DFT results

gas-phase DEA pathway of RhCl(PF₃)₂ with RhCl(PF₃)⁻ as the ionic fragment and PF₃ as the neutral fragment by ωB97M-V//ωB97X-D3(BJ) (remark: not checked against measurements) => thermochemical threshold energy at 0 K -1.21 eV
the reaction Ru(CH2CHCHCH2)* + O* → Ru* + CH2CHCHCH2O* on Ru(10-15) by r²SCAN+rVV10//rev-vdW-DF2 (remark: the same calculation in rev-vdW-DF2 missed its lab check; an earlier saddle may be higher) => activation barrier from the separately adsorbed reactants 2.64 eV
AlN(10-10), with one NH2 on each top Al and one H on each top N, etch step *Al + *NH2 + HF(g) → *Al-F + NH3(g) (HF turning NH2 into NH3), 0.93 nm² cell by rev-vdW-DF2//r²SCAN+rVV10 (remark: not checked against measurements) => reaction energy (from the separated reactants to the separated products) -1.37 eV, reaction energy (from the separated reactants to the adsorbed products, before desorption) -1.72 eV, desorption energy of the gaseous product 0.35 eV
gaseous La(NH2)3⁻, doublet, anion of: triamidolanthanum by ωB97X-D3(BJ) => La-N distance (center to ligand) 2.351 Å, N-La-N angle 110 degrees